α-Al2O3 (space group R-3c), Cu on Al's site, charge 0, spin 1, about C3 symmetry, nucleus: Al with 6 O at 1.86 to 1.97 Å, 2.79 Å from the atom with the most spin, mean of 3 alike | r²SCAN on HSE06 geometries | quadrupole coupling eQVzz/h of ²⁷Al 1.47 MHz | net spin on the atom (in its Voronoi cell) -0.002 electrons